When AlGaInP3(11-20) surface in #156 (5.9-Å-thick slab) is calculated with HSE03, the computed smallest direct gap is 1.149 eV.
When zinc-blende TaC(110) surface (8.4-Å-thick slab) is calculated with DFT-LDA, the density of states within about 0.2 eV of the Fermi level is 0.337 states/eV per atom.
We ran DFT (PBE) on PbAl5Ba5 in #187 and found that its density of states within about 0.4 eV of the Fermi level is 0.478 states/eV per atom.
When a 2D slab of 1T-SnSSe (4 ML) is calculated with HSE06@PBE, the computed smallest direct gap is 1.492 eV.